Calculated properties

Within HSE06, tetragonal Sr₂Cu₂HgO₂Se₂ [No. 139] is found to have a B0 of 69 GPa.

In3AlAsSb3 [Pm] was studied in PBEsol, where its B0 equals 48 GPa.

tetragonal Mn₂RuAl₃ [No. 123] was studied in HSE06 (remark: doubtful), where its B0 equals 115 GPa.

gallium antimonide-I was studied in AFQMC, where its B0 equals 71 GPa. In the lab, GaSb (F-43m) shows a bulk modulus of 56 GPa (zincblende).